Fe3Si (P6_3/mmc, No. 194) was studied in r²SCAN, where its Fe 3d partial density of states at the Fermi level per eV per Fe atom equals 0.59 and its Si 3p partial density of states at the Fermi level per eV per Si atom equals 0.28.
Within r²SCAN, Ru2ZrIn (Fm-3m, No. 225) is found to have a Ru 4d partial density of states at the Fermi level per eV per Ru atom of 1.27, a Zr 4d partial density of states at the Fermi level per eV per Zr atom of 0.50, an In 5s partial density of states at the Fermi level per eV per In atom of 0.16 and an In 5p partial density of states at the Fermi level per eV per In atom of 0.46.
ZrTi2NiPd3As4 (Pm, No. 6) was studied in r²SCAN, where its Zr 4d partial density of states at the Fermi level per eV per Zr atom equals 0.18, its Ti 3d partial density of states at the Fermi level per eV per Ti atom equals 0.40, its Ni 3d partial density of states at the Fermi level per eV per Ni atom equals 0.19, its Pd 4d partial density of states at the Fermi level per eV per Pd atom equals 0.073, its As 4s partial density of states at the Fermi level per eV per As atom equals 0.004 and its As 4p partial density of states at the Fermi level per eV per As atom equals 0.072.
Nb6MnRu (I4/mmm, No. 139) was studied in r²SCAN, where its Nb 4d partial density of states at the Fermi level per eV per Nb atom equals 0.56, its Mn 3d partial density of states at the Fermi level per eV per Mn atom equals 0.77 and its Ru 4d partial density of states at the Fermi level per eV per Ru atom equals 0.28.
La2Rh3PdGe4 (P-4m2, No. 115) was studied in r²SCAN, where its La 5d partial density of states at the Fermi level per eV per La atom equals 0.74, its La 4f partial density of states at the Fermi level per eV per La atom equals 0.081, its Rh 4d partial density of states at the Fermi level per eV per Rh atom equals 0.67, its Pd 4d partial density of states at the Fermi level per eV per Pd atom equals 0.51, its Ge 4s partial density of states at the Fermi level per eV per Ge atom equals 0.041 and its Ge 4p partial density of states at the Fermi level per eV per Ge atom equals 0.48.
Within r²SCAN, La3PdIn11 (P4/mmm) is found to have a La 5d partial density of states at the Fermi level per eV per La atom of 0.53, a La 4f partial density of states at the Fermi level per eV per La atom of 0.14, a Pd 4d partial density of states at the Fermi level per eV per Pd atom of 0.20, an In 5s partial density of states at the Fermi level per eV per In atom of 0.089 and an In 5p partial density of states at the Fermi level per eV per In atom of 0.29.
SrAu2Zn2 (I4/mmm) was studied in r²SCAN, where its Sr 4d partial density of states at the Fermi level per eV per Sr atom equals 0.61, its Au 5d partial density of states at the Fermi level per eV per Au atom equals 0.054 and its Zn 3d partial density of states at the Fermi level per eV per Zn atom equals 0.004.
Within r²SCAN, La3Mg2Ge4 (C2/m, No. 12) is found to have a La 5d partial density of states at the Fermi level per eV per La atom of 0.55, a La 4f partial density of states at the Fermi level per eV per La atom of 0.043, a Ge 4s partial density of states at the Fermi level per eV per Ge atom of 0.014 and a Ge 4p partial density of states at the Fermi level per eV per Ge atom of 0.12.
Within r²SCAN, Pt6Ga2B (Fm-3m, No. 225) is found to have a Pt 5d partial density of states at the Fermi level per eV per Pt atom of 0.47, a Ga 4s partial density of states at the Fermi level per eV per Ga atom of 0.039, a Ga 4p partial density of states at the Fermi level per eV per Ga atom of 0.42 and a B 2p partial density of states at the Fermi level per eV per B atom of 0.22.
UFeAs (C2/m, No. 12) was studied in r²SCAN, where its U 6d partial density of states at the Fermi level per eV per U atom equals 0.042, its U 5f partial density of states at the Fermi level per eV per U atom equals 0.13, its Fe 3d partial density of states at the Fermi level per eV per Fe atom equals 0.024, its As 4s partial density of states at the Fermi level per eV per As atom equals 0.00 and its As 4p partial density of states at the Fermi level per eV per As atom equals 0.015.
VMnRu4Si2 (R-3m, No. 166) was studied in r²SCAN, where its V 3d partial density of states at the Fermi level per eV per V atom equals 0.58, its Mn 3d partial density of states at the Fermi level per eV per Mn atom equals 0.44, its Ru 4d partial density of states at the Fermi level per eV per Ru atom equals 0.36 and its Si 3p partial density of states at the Fermi level per eV per Si atom equals 0.052.
Sc5SnGe2 (I4/mcm, No. 140) was studied in r²SCAN, where its Sc 3d partial density of states at the Fermi level per eV per Sc atom equals 1.00, its Sn 5s partial density of states at the Fermi level per eV per Sn atom equals 0.006, its Sn 5p partial density of states at the Fermi level per eV per Sn atom equals 0.068, its Ge 4s partial density of states at the Fermi level per eV per Ge atom equals 0.007 and its Ge 4p partial density of states at the Fermi level per eV per Ge atom equals 0.15.
FeRh2Ir2 (Immm, No. 71) was studied in r²SCAN, where its Fe 3d partial density of states at the Fermi level per eV per Fe atom equals 0.65, its Rh 4d partial density of states at the Fermi level per eV per Rh atom equals 1.04 and its Ir 5d partial density of states at the Fermi level per eV per Ir atom equals 0.90.
Within r²SCAN, LaY4Ag5 (P4/mmm) is found to have a La 5d partial density of states at the Fermi level per eV per La atom of 1.31, a La 4f partial density of states at the Fermi level per eV per La atom of 0.10, an Y 4d partial density of states at the Fermi level per eV per Y atom of 0.76 and an Ag 4d partial density of states at the Fermi level per eV per Ag atom of 0.057.
Within r²SCAN, Sr2Au7Ge (P-4m2, No. 115) is found to have a Sr 4d partial density of states at the Fermi level per eV per Sr atom of 0.27, an Au 5d partial density of states at the Fermi level per eV per Au atom of 0.083, a Ge 4s partial density of states at the Fermi level per eV per Ge atom of 0.042 and a Ge 4p partial density of states at the Fermi level per eV per Ge atom of 0.72.
Mg2Ir3PtSi4 (P-4m2) was studied in r²SCAN, where its Pt 5d partial density of states at the Fermi level per eV per Pt atom equals 0.18, its Ir 5d partial density of states at the Fermi level per eV per Ir atom equals 0.38 and its Si 3p partial density of states at the Fermi level per eV per Si atom equals 0.34.